Calculations on the second transition state in the aqueous cleavage of the Si-O bond of Si(CH3)3-OSiH3 (a cluster model of a low-k organosilicate) by NH3 (3 further explicit waters, etchant at 1 mol/L, associative path; at this point: Si-O breaks) with B3LYP-D4/C-PCM yield a Si–O_LG distance (LG: leaving group) of 2.848 Å and a modulus of the imaginary frequency ω_i of 75 1/cm.
With ωB97M-V//ωB97X-D3(BJ), we obtain for the gas-phase dissociation MoCp2H → MoCpH + Cp (remark: not checked against measurements; a ground state's spin is unsure) a BDE(0 K) of 4.93 eV.
With PBE0-D3(BJ), we obtain for the gas-phase reaction LaCl → La + Cl (remark: a ground state's spin is unsure) a R(La-Cl_LG) in the reactant, LG = leaving group of 2.512 Å, a total Mayer-Wiberg bond order to the leaving ligand of 1.21, an inverse compliance constant of the breaking bond of 178 N/m, a total Bader charge of the departing ligand in the reactant complex of -0.70 e and a ΔE_elec for dissociation into unrelaxed fragments of 513 kJ/mol.
With RPBE + transition-state theory with r2SCAN vibrations, we obtain for Al_Ni-V_Ni pair in Ni5Al3 [Cmmm, no. 65] (axes labelled so that a is shorter than b) (remark: the same calculation in r2SCAN missed its lab check on diffusion in compounds; a lower path may exist) a log₁₀ of the defect's own diffusivity parallel to a (cm²/s, not multiplied by defect concentration) at 300 °C of -19.0.
Calculations on the band of the Si-H stretch of SiH bonded to three Si (2 modes per cell) at the reacting site before the step SiH2CH3* → SiH* + CH4(g) (at two bonded surface atoms (Si-SiH2CH3 and Si-H)) on otherwise hydrogen-terminated Si(110) surface (lateral cell size 1.3 nm²) with r2SCAN+rVV10 yield a harmonic vibrational frequency (intensity-weighted average) of 2153 1/cm, a Morse-corrected vibrational frequency of 2073 1/cm and a harmonic band position after H → D exchange of 1548 1/cm.
Calculations on the reaction [C4H7O]* + Ru(PhEt)(Et-chd) → [C4H7O]Ru(PhEt)* + Et-chd (Ru(PhEt)(Et-chd) = (1-ethyl-1,4-cyclohexadiene)(ethylbenzene)ruthenium) at a full inhibitor layer of butanal (bound by butanal → C4H7O* + ½ H2; 3.8 per nm²), less one molecule per cell, on bare Ru(0001) (1.57 nm² cell) with r2SCAN+rVV10 (remark: not checked against measurements; from a constrained structure, not a true saddle) yield an energy of the transition state with respect to the separated reactants of 0.69 eV and an activation barrier relative to the adsorbed state of 1.66 eV.
Calculations on one aluminum atom incorporated on the cobalt sublattice of CoSi at 0.9 Å below the Co/Si-terminated (100) face (Al does not stay on-site when relaxed) with rev-vdW-DF2 (remark: this method missed its lab check on pure metals) yield an energy change on moving the impurity to this site from an equivalent site 4.3 Å below the surface of -0.99 eV.
Calculations on an F atom (in F3Si; bonded to Si, and to Al of the surface) of reacted SiF4 (split into F3Si (on Al, F and O) and F (on Al)) on amorphous Al2O3 surface at a coverage of 7.2 F atoms per nm² (surface coverage 0.90 nm⁻²) with PBEsol ΔSCF on r2SCAN+rVV10 geometries (remark: its lab check passed, but had no case like this; one small patch, and a learned potential made the glass; the surface is metastable, as it has a lower form; other products may be lower) yield a F 1s BE (vs. E_vac of the adsorbate-free surface, one-point calibration to experiment) of 693.40 eV.